(100) ordered Ba0.5Sr0.5MgBi2 surface [I4mm, tetragonal], 4.6 Å thick film / HSE / valence band maximum below the vacuum level 4.28 eV
MoWOsTe4 [P-1, triclinic] / PET-OMAD-S (machine-learned potential) / K0 46 GPa
ZrW2Cr3N6 [P312, trigonal] / r²SCAN / magnetic moment 0.48 μ_B/atom
TiCoPtAl [I-4m2, tetragonal], neutral Pt vacancy, 32-atom cell, chemical potentials of the pure elements / PET-OMat-S (machine-learned potential) / E_f 2.71 eV
(001) V10Mn surface [C2/m, monoclinic], 4.9 Å thick film / GGA-PBEsol / density of states within about 0.2 eV of the Fermi energy 1.447 states/eV per atom / spin polarisation in the vicinity of the Fermi level -5.95 % / largest local spin magnetic moment μ_spin 0.776 μB
Ag2Cu3 [P4/mmm, tetragonal] / HISS / density of states within about 0.2 eV of the Fermi energy 0.224 states/eV per atom
ZrRuRhGa [F-43m, cubic], Zr-site Hf, 1 of 8 replaced / GGA-PBEsol / substitution energy -0.16 eV
(11-20) Rb3Na2AuSb2 surface [R-3m, rhombohedral], 11.5 Å thick film / GGA-PBEsol / valence band maximum below the vacuum level 2.73 eV
Cd2Hg4Zn6Te3Se9 [Fmm2, orthorhombic] / N12 (remark: doubtful: it includes the strain energy of another functional's geometry) / mixing energy relative to CdHg2Zn3Se6 and CdHg2Zn3Te6 in the Pmm2 structure 9.297 meV per atom
(11-20) Mg4IrPdIn2 surface [P-6m2, hexagonal], 4.6 Å thick film / DFT-LDA / workfunction 3.57 eV
CaLa5S8 [I-4, tetragonal], neutral native S interstitial, cell size N_atoms = 28 / HSE / density of states within about 0.4 eV of the Fermi energy 0.007 states/eV per atom
(11-20) SrMgCu2Ga2 surface [P-3m1, trigonal], 6.4 Å thick film / r²SCAN / average nearest-neighbor distance ⟨dNN⟩ 2.627 Å / film thickness (nucleus to nucleus) 4.425 Å / minimum atomic pair distance r_min 2.425 Å
KTlSe3 [Cmc21], (110) surface, 12.0 Å film / r2SCAN+SOC (remark: doubtful: it includes the strain energy of another functional's geometry) / surface energy γ 0.20 J/m2
YNiCuSi2 [I-4m2, tetragonal], neutral native Cu interstitial, cell size N_atoms = 25 / HSE / density of states within about 0.4 eV of the Fermi energy 0.272 states/eV per atom
CaGe2P2 [R-3m, rhombohedral] / PET-OMat-S (machine-learned potential) (remark: doubtful: it includes the strain energy of another functional's geometry) / E_form -0.45 eV atom⁻¹
(11-20) Ti2PBi surface [P6_3/mmc, hexagonal], 7.3 Å thick film / vdW-DF2 (remark: doubtful: it includes the strain energy of another functional's geometry) / surface energy γ 1.09 J/m2